Calculations on neutral oxygen at an interstitial site in NaRaIrH$_{6}$ (space group F-43m) (36-atom supercell, referenced to the pure elements) with PBEsol (remark: doubtful) yield a defect formation enthalpy ΔH$_{f}$ of 2.04 eV.

With r²SCAN, we obtain for substitutional iron on the cobalt site in Rh$_{7}$Co (space group Fm-3m) (1 out of 4) (remark: not the ground state) an energy of substitution of -0.55 eV.

With r²SCAN, we obtain for a neutral vacant gallium site (next to 1 N) in InGa$_{2}$N$_{2}$As (space group P3m1) (periodic cell with 24 atoms) a density of states within about 0.4 eV of the Fermi energy of 0.173 states/eV per atom.

With PBEsol, we obtain for substitutional calcium on the magnesium site (next to 10 Mg and 2 Ni) in Mg$_{5}$Ni (space group P-62m) (1 out of 30) an energy of substitution of 0.47 eV.

With MACE-MPA-0 (machine-learned potential), we obtain for La2Cu2O5 (space group C2/m) an incompressibility of 114 GPa.

With HISS, we obtain for substitutional vanadium on the hafnium site in HfAg$_{3}$S$_{4}$ (space group P-43m) (1 out of 4) a density of states within about 0.4 eV of the Fermi energy of 0.483 states/eV per atom.

With PBEsol+DMFT, we obtain for TiAl$_{7}$ (space group Fm-3m) a largest paramagnetic-state d-shell local moment at long times of 0.260 Bohr magnetons and a max. d-shell μ$_{inst}$ of 1.704 Bohr magnetons.

Calculations on neutral hydrogen at an interstitial site in Mo$_{3}$Ni$_{2}$N (space group P4$_{1}$32) (24-atom supercell, referenced to the pure elements) with WC (remark: doubtful: it includes the strain energy of another functional's geometry) yield a defect formation enthalpy ΔH$_{f}$ of 0.01 eV.

Calculations on the (0 0 1) facet of Mn$_{5}$Ga$_{6}$ (space group Immm) (film 11.8 angstroms in thickness) with PBEsol yield a surface energy γ of 1.58 J m-2.

Calculations on substitutional lithium on the magnesium site in Mg$_{3}$Ir$_{2}$CuIn$_{3}$ (space group P-62m) (1 out of 9) with HSE03 yield a density of states within about 0.4 eV of the Fermi energy of 0.328 states/eV per atom.

With PBEsol, we obtain for substitutional manganese on the cobalt site in CoNi$_{3}$Cu$_{4}$ (space group P-4m2) (1 out of 4) a density of states within about 0.4 eV of the Fermi energy of 0.967 states/eV per atom, a spin polarization near the Fermi level of -45.20 %, a net magnetic moment of the simulation cell (spin only) of 12.66 Bohr magnetons and a largest atomic spin magnetic moment of 3.324 Bohr magnetons.

With HLE17, we obtain for the (001) surface of BeP2 (space group P21/c) (10.3 Å film) a calculated energy band gap of 0.39 eV.